DFT results

Hf4ZnC2Sb (P-6m2), neutral Hf monovacancy (V_Hf) (site 2 of 2), 32-atom cell, from the pure elements by SevenNet-0 (machine-learned potential) → E_form 3.64 eV
Y3AlC3 (Pmma), Ga substituting for Al, 1 in 4 by DFT-LDA (remark: doubtful: it includes the strain energy of another functional's geometry) → energy of substitution -0.14 eV